{"formula": "O_i in low-density a-InGaZnO4 (ρ = 4.75 g/cm³)", "case": "site stable as a peroxide at charge 0, O coordinated by Zn (1.96 Å) and Ga (2.13 Å), its partner O by Zn (2.02 Å) and In (2.16 Å)", "xc": "r²SCAN", "remark": "a learned potential made the glass; not checked against measurements, and a related check on crystals missed; a single hole may be bound too weakly; one site in one model; a lower form of another sort isn't counted", "transition level below conduction band (-1/-2) [eV]": 1.38, "transition level above valence band (-1/-2) [eV]": 0.20}